LiAg (R-3m) by DFT (PBE) => volumetric mass density 5.704 g/cm3, average distance from each atom to its closest neighbor 2.812 Å, unit-cell parameter a 2.931 Å, unit cell dimension c 13.47 Å, average distance from the Ag site to its 12 nearest neighbors 2.872 Å [experiment: LiAg (CsCl type, Pm-3m): density = 5.99 g/cm³]
ScInO3 (Cm) by DFT (PBE) => volumetric mass density 5.298 g/cm3, average distance from each atom to its closest neighbor 2.080 Å, unit-cell parameter a 12.13 Å, unit-cell edge length b 3.253 Å, unit cell dimension c 6.894 Å, lattice angle β of the conventional cell 106.7 °
ilmenite sodium antimonate (R-3) by DFT (PBE) => volumetric mass density 4.672 g/cm3, average distance from each atom to its closest neighbor 2.085 Å, unit-cell parameter a 5.399 Å, unit cell dimension c 16.28 Å, average distance from the Na site to its 3 nearest neighbors 2.350 Å [experiment: density = 4.82 g/cm³ (brizziite, specific gravity), a = 5.301, c = 15.932 Å (brizziite)]
PdCuSn8 (C222) by DFT (PBE) => volumetric mass density 7.494 g/cm3, average distance from each atom to its closest neighbor 2.810 Å, unit cell dimension c 6.455 Å, average distance from the Pd site to its 8 nearest neighbors 2.836 Å
VTiC2 (P-6m2) by DFT (PBEsol) => volumetric mass density 4.641 g/cm3, average distance from each atom to its closest neighbor 2.023 Å, unit-cell parameter a 3.505 Å, unit cell dimension c 4.131 Å, average distance from the V site to its 5 nearest neighbors 2.040 Å
CoLaScO4 (I4mm) by DFT (PBEsol) => volumetric mass density 6.386 g/cm3, average distance from each atom to its closest neighbor 1.989 Å, unit-cell parameter a 3.683 Å, unit cell dimension c 11.76 Å, average distance from the Co site to its 5 nearest neighbors 1.895 Å
Ba2BiNbO6 (P4/mmm) by DFT (PBEsol) => volumetric mass density 7.186 g/cm3, average distance from each atom to its closest neighbor 2.241 Å, unit-cell parameter a 4.270 Å, unit cell dimension c 8.524 Å, average distance from the Nb site to its 2 nearest neighbors 1.915 Å
C15 Au2Pb, (001) plane strained biaxially by +1.6% by r2SCAN meta-GGA (remark: doubtful: the k-mesh, or the interpolation on it, may be too coarse) => volumetric mass density 15.14 g/cm3, out-of-plane strain ε⊥ for the (001) orientation -1.905 %